First-principles data

According to PBEsol, an isolated sheet of GaS (gallium(II) sulfide) (biaxial strain ε_∥ = +1.5%) (remark: doubtful) has a hole effective mass (harmonic mean over directions) of 2.701 m_e.
At the SevenNet-l3i5 (machine-learned potential) level, CuGaS2 (R-3m) (-1.5% biaxial strain in the (0001) plane) shows a strain energy of 3.453 meV per atom and a direction-averaged in-plane stress σ_ip (positive for tension) of -2.349 GPa.